Simulation summary

At the r2SCAN level, the (100) surface of Sr5Cu2O8 (I4/mmm) (ending in SrCu2O4 over Sr2O2, from the bulk band edges) shows a CBM depth below vacuum of 4.39 eV. According to r2SCAN, the (110) surface of Mg3CdS4 (P-43m) (ending in MgCdS2 over Mg2S2, from the bulk band edges) has a CBM depth below vacuum of 3.52 eV. At the HSE06 level, the (001) surface of C8H6Br2CdN4 (Cmcm) (ending in Br over CdC8N4H6, from the bulk band edges) shows a CBM depth below vacuum of 4.81 eV. At the HSE06 level, Cd₂Mn₃O₈ (110) (C2/m, monoclinic) (top layer O, then O and Cd, from the bulk band edges) shows a CBM depth below vacuum of 4.28 eV. According to r2SCAN+U, cubic perovskite potassium trifluoronickelate (100) (top layer KF, then NiF₂, from the bulk band edges) has a CBM depth below vacuum of 0.88 eV. At the r2SCAN level, Li₅NbO₅ (110) (C2/m, monoclinic) (top layer a half layer of O, then 2 Li, from the bulk band edges) shows a CBM depth below vacuum of 2.28 eV. According to HSE06, the (110) surface of AgGaSeS (Cc) (ending in Se over Ga, from the bulk band edges) has a CBM depth below vacuum of 4.39 eV. At the HSE06 level, the (001) surface of diselenium pentoxide (Se₂O₅) (P2₁/c, monoclinic) (top layer O, then O and Se, from the bulk band edges) shows a CBM depth below vacuum of 4.34 eV. According to r2SCAN, the (11-1) surface of Lu2O2(O2) (C2/m) (ending in O over O and Lu, from the bulk band edges) has a CBM depth below vacuum of 1.58 eV. According to r2SCAN, BaSrHfSnO₆ (100) (F4̄3m, cubic) (top layer HfSnO₄, then BaSrO₂, from the bulk band edges) has a CBM depth below vacuum of 0.88 eV. According to r2SCAN, Cu₂SiSe₂S (310) (Cmc2₁, orthorhombic) (top layer Se (out of SiSe₂S), then Cu, SiSeS (out of SiSe₂S) and Cu, from the bulk band edges) has a CBM depth below vacuum of 4.03 eV. At the r2SCAN level, SrVN₂ (110) (P2₁/c, monoclinic) (top layer a half layer of V₂N₄, then SrV, from the bulk band edges) shows a CBM depth below vacuum of 2.80 eV. At the HSE06 level, Ag₂RuO₂F₄ (001) (C2/m, monoclinic) (top layer O, then Ag, from the bulk band edges) shows a CBM depth below vacuum of 5.27 eV. At the HSE06 level, Co(VO)₂(PO₄)₂ (010) (P2₁/c, monoclinic) (top layer O, then V, from the bulk band edges) shows a CBM depth below vacuum of 5.58 eV. According to HSE06, SrZrGe₂O₇ (100) (C2, monoclinic) (top layer GeO, then O, from the bulk band edges) has a CBM depth below vacuum of 3.10 eV. According to HSE06, Y₂CuFeO₆ (113̄) (P2₁/c, monoclinic) (top layer O, then 3 O, from the bulk band edges) has a CBM depth below vacuum of 5.00 eV. According to HSE06, Cu₃VTeS₃ (0001) (R3m, rhombohedral) (top layer V, then Te, from the bulk band edges) has a CBM depth below vacuum of 2.70 eV. At the HSE06 level, Ba₂LaTaO₆ (001) (P2₁/c, monoclinic) (top layer O, then 2 Ba, from the bulk band edges) shows a CBM depth below vacuum of -0.42 eV. According to r2SCAN+U, the (001) surface of NiSeO3 (Pnma) (ending in O over 2 O, from the bulk band edges) has a CBM depth below vacuum of 3.23 eV. At the r2SCAN+rVV10 level, MgCd₃S₄ (110) (P4̄3m, cubic) (top layer Cd₂S₂, then MgCdS₂, from the bulk band edges) shows a CBM depth below vacuum of 4.50 eV. At the HSE06 level, Sb₄Se₃S₃ (011) (Pmc2₁, orthorhombic) (top layer S, then Se, from the bulk band edges) shows a CBM depth below vacuum of 4.60 eV. According to HSE06, MgNi₂O₃ (010) (Immm, orthorhombic) (top layer MgNi₂O₃, then MgNi₂O₃, from the bulk band edges) has a CBM depth below vacuum of 0.89 eV. According to r2SCAN+rVV10, the (100) surface of PbS (Pnma) (ending in S over Pb, from the bulk band edges) has a CBM depth below vacuum of 3.66 eV. As measured, PbS (Fm-3m) has an electron affinity of 4.6 eV (300 K). According to r2SCAN+rVV10, Sr₅As₃H (101̄0) (P6₃/mcm, hexagonal) (top layer As, then Sr, from the bulk band edges) has a CBM depth below vacuum of 2.98 eV.